1. a 6-atom Zn cluster on bare GaN(10-10), unreacted with the surface: DFT (PBEsol) (remark: the same calculation in r2SCAN+rVV10 missed its lab check; a larger cell may hold a lower, longer shape) flat-lying to heaped or upright conversion energy 0.35 eV